Simulation summary

Within r2SCAN+rVV10, the band of the O-H stretch of OH bonded to Si (one mode per cell) at the reacting site after the step Zr-O-H* + HfCl4 → Zr-O-HfCl3* + HCl (earlier: ZrCl4 binds at O-H and loses Cl as HCl, then H2O replaces the grafted group's Cl with OH, releasing HCl (three times)) on low-cristobalite SiO2(101) (single-silanol coverage: 4.9 nm⁻²) (A_cell = 1.6 nm²) (remark: not checked against measurements; the product may have lower forms) is found to have an infrared intensity I⊥ (per cell, field perpendicular to the surface plane) of 3.5 km/mol.
The band of the antisymmetric Si-Cl stretch of Cl bonded to Si (one mode per cell) at the reacting site after the step SiHCl3(g) → SiHCl2* + Cl* (at two neighbouring top atoms (bare Si and bare Si)) on Si(111) covered with hydrogen except at the reacting site (A_cell = 1.2 nm²) was studied in r2SCAN+rVV10 (remark: not checked against measurements; the product may have lower forms), where its infrared intensity I⊥ (per cell, field perpendicular to the surface plane) equals 2.0 km/mol.
Within r2SCAN+rVV10, the band of the rock of NH2 bonded to Si (mixed with the Si-N stretch of NH2 bonded to Si; the lower in wavenumber of 2 such; 3 modes per cell) at the reacting site before the step N-H* + SiMe3(NMe2) → N-SiMe3* + HNMe2 on amorphous Si3N4 at surface coverages of 4.3 nm⁻² for NH2 and 4.3 nm⁻² for NH (A_cell = 1.2 nm²) (remark: not checked against measurements; one small patch, and a learned potential made the glass) is found to have an infrared intensity I⊥ (per cell, field perpendicular to the surface plane) of 34 km/mol.
Within rev-vdW-DF2, the band of the antisymmetric C-H stretch of CH3 bonded to Sn (6 modes per cell) at the reacting site before the step O-SnMe3* + H2O → O-SnMe2(OH)* + CH4 (earlier: SnMe4 binds at O-H and loses Me as CH4) on a-InGaZnO4 surface at a coverage of 6.9 OH/nm² (A_cell = 1.2 nm²) (remark: not checked against measurements; one small patch, and a learned potential made the glass) is found to have an infrared intensity I⊥ (per cell, field perpendicular to the surface plane) of 6.1 km/mol.